Simulation summary

Pt8Ga(110) surface (I4/mmm, no. 139), film thickness 11.7 Å by DFT (r2SCAN) → work function 5.5 eV
Zr6PdIn (I4/mmm), (100) surface, 4.4 Å film by HSE12s → work function 3.9 eV
BaAg3Sn (I4mm), (100) surface, 9.9 Å film by r²SCAN+rVV10+SOC → work function 3.6 eV
ScMoO2(11-20) surface (R-3m, no. 166), film thickness 9.1 Å by DFT (r2SCAN) (remark: doubtful: a missing or small moment may come from starting with too little spin, or none) → work function 2.5 eV
HfNi6Si6(10-11) surface (P6/mmm, no. 191), film thickness 3.7 Å by SOGGA → work function 4.9 eV
PdNiSn4(101) surface (P4/mmm, no. 123), film thickness 14.6 Å by hybrid DFT (HSE06) → work function 4.3 eV
MnFe2Pt8(001) surface (C2/m, no. 12), film thickness 11.8 Å by DFT (r2SCAN) → work function 4.9 eV
YPd2Sn(110) surface (Fm-3m, no. 225), film thickness 7.1 Å by HISS → work function 3.6 eV
Rb (I4/mmm), (001) surface, 21.3 Å film by r²SCAN+SOC → work function 2.1 eV [lab value: Rb (Im-3m): work function = 2.18 eV]
In6GaBi2(001) surface (C2/m, no. 12), film thickness 7.9 Å by HISS → work function 3.8 eV
La2RuSi (R3m), (11-20) surface, 8.4 Å film by optB88-vdW → work function 3.3 eV
YIr4Ga6, slab model of the (001) surface, about 9 Å thick, orientation given in the ordered crystal's axes, with cadmium in place of the outermost gallium by DFT (LDA) → work function 4.4 eV
LaIrGeN(100) surface (P4/nmm, no. 129), film thickness 10.1 Å by hybrid DFT (HSE06) → work function 3.2 eV
YCu2Zn(100) surface (Pnma, no. 62), film thickness 10.2 Å by DFT (r2SCAN) → work function 4.2 eV
Pd5Se4 (P21/c), (010) surface, 9.2 Å film by DFT (r2SCAN) → work function 5.1 eV
LaGa3 (C2/m), (001) surface, 13.9 Å film by HSEsol → work function 4.0 eV